Compound & Space group & Functional & Remark & Highest zone-center phonon [cm⁻¹] \\
\hline
Li2ZrTeO6 & R3 & DFT-r2SCAN & without LO-TO splitting & 810 \\
DyO(NO3) & Aem2 & r²SCANh & without LO-TO splitting & 1701 \\